With DFT-LDA, we obtain for tetragonal Ta2Ru3Co3 (P-4m2) a near-Fermi-level density of states (DOS, window half-width ≈ 0.4 eV) of 1.132 states/eV per atom.